Computed values

We ran GGA-PBEsol on the (001) surface of Ta2W [Cmcm] (9.2 Å film) and found that its specific surface energy is 2.90 J m-2. We ran r2SCAN+SOC on VNbO$_4$(100) [Cmm2] (film 6.6 angstroms in thickness) and found that its E$_{vac}$ − E$_F$ is 4.87 eV. We ran HISS+SOC on Cd$_2$SnO$_4$(100) [C2/m] (film 10.0 angstroms in thickness) and found that its valence band maximum below the vacuum level is 7.28 eV. We ran r2SCAN+rVV10 on a sheet of MnAlTe4 [P2/m] (1 layer) (remark: doubtful) and found that its density of states within about 0.2 eV of the Fermi energy is 0.360 states/eV per atom. We ran r2SCAN meta-GGA on the (100) surface of Zn5S4Te [I-4] (8.7 Å film) and found that its valence band maximum below the vacuum level is 5.86 eV. We ran r2SCAN meta-GGA on a neutral vacancy on the nickel sublattice (VNi) (site 1 of 2) in CrRhNi$_2$ [F222] (32-atom simulation cell) (remark: doubtful) and found that its density of states within about 0.4 eV of the Fermi energy is 1.114 states/eV per atom, its spin polarisation of the electronic states near the Fermi level is -1.08 %, its net spin magnetisation per cell is 0.735 μ_B and its highest spin moment of any atom is 2.750 μ_B. When MgZrSb$_2$(10$\bar{1}$0) [P$\bar{3}$m1] (film 3.5 angstroms in thickness) is calculated with GGA-PBEsol, the specific surface energy is 0.99 J m-2. When O substituting for N (next to 4 Ti and 2 Zr) in ZrTi2MoN2 [P2/m] (1 in 8) is calculated with vdW-DF3-opt1, the density of states within about 0.4 eV of the Fermi energy is 0.532 states/eV per atom. When Ti$_4$InSnC$_2$(11$\bar{2}$0) [P$\bar{6}$m2] (film 7.8 angstroms in thickness) is calculated with DFT-LDA, the density of states within about 0.2 eV of the Fermi energy is 0.684 states/eV per atom. We ran r2SCAN meta-GGA on a neutral vacancy on the boron sublattice (VB) (site 2 of 2) in InAl$_3$B$_2$P$_6$ [P1] (relative to the pure elements, supercell of 24 atoms) and found that its formation energy E$_f$ is 1.10 eV. When Se substituting for Ta in wolframite-type ScTaO4 [P2/c] (1 in 4) is calculated with MACE-MPA-0 (machine-learned potential), the substitution energy E$_{sub}$ is 9.02 eV. We ran r2SCAN+SOC on Ta$_3$Mo$_{13}$ [Amm2] and found that its density of states within about 0.4 eV of the Fermi energy is 0.485 states/eV per atom. We ran MS1 on Cs$_2$Rb$_2$KNaAs$_2$ [P3m1] (remark: doubtful: it includes the strain energy of another functional's geometry) and found that its E$_{form}$ is -0.32 eV/atom. When Cr [Im-3m] is calculated with HSE06 hybrid DFT, the density of states within about 0.4 eV of the Fermi energy is 0.431 states/eV per atom. We ran revTPSS on zinc-blende MnTe and found that its total magnetic moment per atom is 2.50 μB per atom. When delafossite LaCuO$_2$ [R$\bar{3}$m] is calculated with HSE06 hybrid DFT, the calculated largest energy gap near the Fermi level is 3.867 eV and the calculated electronic gap between occupied and empty levels is 3.867 eV. When a thin (001)-oriented layer of Au$_3$Ga$_2$Al (film thickness ca. 10 Å, Miller indices {001} referred to the underlying tetragonal lattice) is calculated with HSE06 hybrid DFT (remark: doubtful), the density of states within about 0.2 eV of the Fermi energy is 0.208 states/eV per atom. When a (10-10) film of Mg6MnGa2 (about 14 Å thick (on the ordered crystal's own axes), with Sn for the outermost Ga) is calculated with HSE06 hybrid DFT (remark: doubtful), the E$_{vac}$ − E$_F$ is 3.96 eV. We ran HSE06 hybrid DFT on a neutral vacancy on the gallium sublattice (VGa) in Ba$_2$GaAsO [P$\bar{1}$] (relative to the pure elements, supercell of 30 atoms) (remark: doubtful: it includes the strain energy of another functional's geometry) and found that its formation energy E$_f$ is 1.34 eV. We ran DFT-LDA on zirconium replacing niobium (Zr$_{\mathrm{Nb}}$) in TiNb$_2$V$_2$B$_6$ [Cmmm] (substituted fraction x = 1/8) and found that its density of states within about 0.4 eV of the Fermi energy is 0.257 states/eV per atom. We ran GGA-PBEsol on MgPb$_2$Sn$_2$Se$_5$(010) [Imm2] (film 12.0 angstroms in thickness) and found that its calculated VBM–CBM gap is 0.49 eV. When hafnium replacing calcium (HfCa) in Ba$_3$Ca [C2/m] (substituted fraction x = 1/8) is calculated with r2SCAN meta-GGA, the substitution energy E$_{sub}$ is 2.95 eV. When Zr$_5$TeS$_3$ [Cm] is calculated with GGA-PBEsol, the mean atomic volume is 20.8 Å³/atom. When Rh$_2$Pt$_3$ [I4/mmm] is calculated with HSE03, the density of states within about 0.2 eV of the Fermi energy is 1.350 states/eV per atom. When TaRuPd$_2$ [P4/mmm] is calculated with r2SCAN meta-GGA, the density of states within about 0.4 eV of the Fermi energy is 0.631 states/eV per atom. When TiTaWRu(110) [P4mm] (film 4.4 angstroms in thickness) is calculated with r2SCAN meta-GGA, the density of states within about 0.2 eV of the Fermi energy is 1.183 states/eV per atom. When chlorine replacing selenium (ClSe) in Y$_8$SiSe$_3$S$_4$ [R$\bar{3}$m] (substituted fraction x = 1/6) is calculated with GGA-PBEsol, the density of states within about 0.4 eV of the Fermi energy is 0.378 states/eV per atom. We ran HSE06 hybrid DFT on Ba$_2$In$_2$O$_5$(001) [C2/m] (film 11.9 angstroms in thickness) and found that its nearest-neighbor distance averaged over all atoms is 2.154 Å, its distance between the top and bottom atomic planes of the slab is 11.00 Å and its closest atom–atom distance is 1.979 Å. When HfCoSi(100) [P4/nmm] (film 9.2 angstroms in thickness) is calculated with r2SCAN meta-GGA, the density of states within about 0.2 eV of the Fermi energy is 0.634 states/eV per atom. When Fe$_4$Pd$_5$ [I4/mmm] is calculated with MACE-MPA-0 (machine-learned potential), the bulk modulus B is 162 GPa. We ran r2SCAN meta-GGA on Co$_3$PdNi$_2$(11$\bar{2}$0) [P3m1] (film 5.1 angstroms in thickness) and found that its nearest-neighbor distance averaged over all atoms is 2.382 Å, its distance between the top and bottom atomic planes of the slab is 4.301 Å and its closest atom–atom distance is 2.314 Å. We ran GGA-PBEsol on a neutral interstitial hydrogen atom (H$_{\mathrm{i}}$) in Rb$_2$Mg$_3$GeP$_4$ [C222] (relative to the pure elements, supercell of 30 atoms) and found that its formation energy E$_f$ is 0.60 eV.